OH-covered a-SiO2 with 4.1 OH nm⁻², reaction O-H* + Si(nPr)Cl3 → O-Si(nPr)Cl2* + HCl (first ligand exchange), slab model with a 1.45 nm² lateral cell
functional: transition-state theory on r²SCAN+rVV10
remark: this method missed its lab check on barriers; a higher saddle may lie on the way; one patch of a glass that a learned potential made
log10 of the reaction rate per free site in s⁻¹ from the gas at 1 Torr and 100 °C: -8.0
log10 of the reaction rate per free site in s⁻¹ from the gas at 1 Torr and 200 °C: -6.6
log10 of the reaction rate per free site in s⁻¹ from the gas at 1 Torr and 300 °C: -5.6
log10 of the reaction rate per free site in s⁻¹ from the gas at 1 Torr and 400 °C: -5.0
base-10 logarithm of the rate constant (s⁻¹) at 100 °C, with the adsorbed state as the initial state: -5.1
base-10 logarithm of the rate constant (s⁻¹) at 200 °C, with the adsorbed state as the initial state: -1.6

H/Ge(111), reaction Si3H8(g) + H* → SiH3* + Si2H6(g) (exchange with a surface group; the two bonds swap partners) at a surface Ge atom, slab model with a 1.25 nm² lateral cell
functional: transition-state theory on RPBE//r²SCAN+rVV10
remark: not checked against measurements
log10 of the reaction rate per free site in s⁻¹ from the gas at 1 Torr and 300 °C: -20.2
log10 of the reaction rate per free site in s⁻¹ from the gas at 1 Torr and 400 °C: -16.9
log10 of the reaction rate per free site in s⁻¹ from the gas at 1 Torr and 500 °C: -14.5

CH3-functionalized silicon (111) with a single Si-CH3 bond at each outermost atom, etch step (*Si)3Si(CH3) + HF(g) → (*Si)3SiF + CH4(g) (HF replacing CH3), simulation box with 1.15 nm² in-plane area
functional: transition-state theory on r²SCAN+rVV10
remark: this method missed its lab check on barriers
log10 of the reaction rate per free site in s⁻¹ from the gas phase at 1 Torr and 25 °C: -26.7
log10 of the reaction rate per free site in s⁻¹ from the gas phase at 1 Torr and 250 °C: -13.9
log10 of the reaction rate per free site in s⁻¹ from the gas phase at 1 Torr and 600 °C: -7.0
log10 of the forward rate constant (s⁻¹) at 25 °C, starting from the adsorbed reactant: -20.1

clean Si(001)-2×1 with its outermost two layers replaced by Ge, reaction GeH4(g) → GeH3* + H* (dissociative adsorption) at the two atoms of one dimer (bare Ge and bare Ge), slab model with a 2.36 nm² lateral cell
functional: transition-state theory on RPBE//r²SCAN+rVV10
remark: r2SCAN+rVV10 missed its lab check on barriers
log10 of the reaction rate per free site in s⁻¹ from the gas at 1 Torr and 400 °C: -3.5
log10 of the reaction rate per free site in s⁻¹ from the gas at 1 Torr and 600 °C: -1.9
log10 of the reaction rate per free site in s⁻¹ from the gas at 1 Torr and 800 °C: -0.9
log10 of the reaction rate per free site in s⁻¹ from the gas at 1 Torr and 1000 °C: -0.1

β-Si3N4(0001) passivated by 6.0 NH2 and 6.0 NH per nm², etch step (*N)2(*NH)Si(NH2) + COF2(g) → (*N)2(*NH)SiF + NH2(COF)(g) (COF2 replacing NH2), periodic surface cell, 1.50 nm² in area
functional: transition-state theory on ωB97M-V//r²SCAN+rVV10
remark: r2SCAN+rVV10 missed its lab check on barriers; a barrierless path may exist
log10 of the reaction rate per free site (s⁻¹) from the gas at 1 Torr and 25 °C: -3.8
log10 of the reaction rate per free site (s⁻¹) from the gas at 1 Torr and 250 °C: -2.1
log10 of the reaction rate per free site (s⁻¹) from the gas at 1 Torr and 600 °C: -1.1
base-10 logarithm of the forward rate constant in s⁻¹ at 25 °C, with the adsorbed state as the initial state: 0.9
base-10 logarithm of the forward rate constant in s⁻¹ at 250 °C, with the adsorbed state as the initial state: 5.8
base-10 logarithm of the forward rate constant in s⁻¹ at 600 °C, with the adsorbed state as the initial state: 8.4